DFT results

r2SCAN+rVV10 predicts that rhombohedral Sb2SiTe4 in R-3m has a formation energy relative to the convex hull of 110 meV atom⁻¹, a cohesive energy per atom of 2.94 eV atom⁻¹, a D_calc of 6.12 g/cm3 and a formation energy E_f calculated with spin–orbit coupling (SOC) of -0.011 eV atom⁻¹.

r2SCAN+rVV10 gives monoclinic BiSe2 in C2/m a formation energy relative to the convex hull of 41 meV atom⁻¹, a cohesive energy per atom of 2.97 eV atom⁻¹, a D_calc of 7.27 g/cm3 and a formation energy E_f calculated with spin–orbit coupling (SOC) of -0.246 eV atom⁻¹.

r2SCAN+U gives tetragonal MnAs2F12 in I-42d a formation energy relative to the convex hull of 0.0 meV atom⁻¹ and a D_calc of 3.34 g/cm3.

r²SCAN predicts that orthorhombic VMg2N3 in Cmc2_1 has a formation energy relative to the convex hull of 0.0 meV atom⁻¹, a cohesive energy per atom of 4.90 eV atom⁻¹ and a D_calc of 3.27 g/cm3.